Calculated properties

With optB88-vdW//rev-vdW-DF2, we obtain for the splitting of surface-bound Si2H6 into 2 surface-bound SiH3 fragments on molybdenum(110) with a pre-existing fluorine coverage of 7.1 atoms per nm² (1.12 nm² cell) (remark: the same calculation in rev-vdW-DF2 missed its lab check on clean surfaces' barriers; the layer rearranges into a higher form than its reference, and a lower one may exist; further bonds break past the saddle) a transition-state energy relative to the gas-phase reactant of -1.93 eV.
With rev-vdW-DF2, we obtain for the surface reaction N2H4(ads) → 2 NH2(ads) on Ru(0001) with NH preadsorbed at a coverage of 9.8 nm⁻² (1.02 nm² cell) (remark: this method missed its lab check on clean surfaces' barriers; the barrier may be too high, as the path starts above the reactants' lowest state; the layer rearranges into a higher form than its reference, and a lower one may exist; any barrier to entering the layer is left out) a transition-state energy relative to the gas-phase reactant of -0.21 eV.
With RPBE//rev-vdW-DF2, we obtain for O-precovered Rh(111) (11.9 × 10¹⁴ O cm⁻²): O2* → 2 O* (1.01 nm² cell) (remark: any barrier to entering the layer is left out) a transition-state energy relative to the gas-phase reactant of 1.00 eV.
With rev-vdW-DF2, we obtain for the reaction BH2N(C(CH3)(NCH3))(CH3)* → Me-amd* + BH2* on Ir(111) (Me-amd: N,N'-dimethylacetamidinate) (remark: this method missed its lab check; only an estimate, as no saddle converged; further bonds break past the saddle) a transition-state energy relative to the gas-phase reactant of -2.12 eV.